- anatase TiO2, (001) film strained 50% of the way to the lattice of CaRuO3, space group I41/amd: DFT (LDA) (remark: not checked against measurements) computed E<sub>g</sub> 2.07 eV
- antipolar orthorhombic Pbca HfO<sub>2</sub> with 4.69% uncompensated O vacancies on the O sites, Hf<sub>32</sub>O<sub>61</sub> cell at its equilibrium lattice parameters: DFT (LDA) (remark: not checked against measurements) computed E<sub>g</sub> (counting any defect levels) 1.08 eV